DFT results

Compound  Case  Functional  Remark  Result
Si dangling bond (backed by two Si and one O) near the interface of SiO2 on Si(001) under 1.5% biaxial compression  0.7 Å into the Si from interface 2, total charge 0, reaction: Si• + H2 → Si-H + H  RPBE  one path at one site in one model; the released atom ends up bonded, not free; the same calculation in HSE06 missed its lab check  forward reaction barrier 0.32 eV; backward barrier 0.34 eV; E_FS − E_IS -0.03 eV
C₃≡Si• defect near the nitrided SiO2/4H-SiC interface on the (0001) and (000-1) faces  0.7 Å into the 4H-SiC from interface 1, the Si face, (0001), of 4H-SiC against nitrided SiO2, total charge 0, reaction: Si-H → H in one of that atom's back bonds  r²SCAN  one path at one site in one model; the same calculation in HSE06 missed its lab check  forward reaction barrier 3.34 eV; backward barrier 0.11 eV; E_FS − E_IS 3.23 eV
a Ge dangling bond (backed by three Si) near the interface of SiO2 on relaxed Si0.75Ge0.25(001)  0.5 Å into the Si0.75Ge0.25 from interface 2, total charge 0, reaction: Ge• + H2O → Ge-OH + H  RPBE  one path at one site in one model; the released atom ends up bonded, not free; an end point may not be fully relaxed; not checked against measurements  forward reaction barrier 1.87 eV
As dangling bond, one As, one Ga and one In backbond, near the Al2O3/In0.5Ga0.5As(001) interface with As-terminated In0.5Ga0.5As  1.3 Å into the In0.5Ga0.5As from interface 1, the upper As-terminated (001) face of In0.5Ga0.5As against Al2O3, total charge 0, reaction: As-H + NH3 → As-NH2 + H2  RPBE  one path at one site in one model; may include a change elsewhere in the stack; not checked against measurements  forward reaction barrier 1.78 eV; backward barrier 0.89 eV; E_FS − E_IS 0.89 eV
an O vacancy near the interface of HfO2 on Si(001)  2.7 Å into the amorphous HfO2 from interface 1, the upper (001) face of Si against HfO2, total charge +1, reaction: H in the O vacancy → the vacancy + H on a nearby anion  HISS  one path at one site in one model; not checked against measurements  forward reaction barrier 2.86 eV; backward barrier 1.05 eV; E_FS − E_IS 1.81 eV
S vacancy near the a-Al2O3/monolayer-MoS2 interface  1.5 Å into the monolayer MoS2 from interface 2, total charge +1, reaction: H in the S vacancy → the vacancy + H on a nearby anion  r²SCAN+rVV10  one path at one site in one model; not checked against measurements  forward reaction barrier 1.59 eV; backward barrier 2.82 eV; E_FS − E_IS -1.23 eV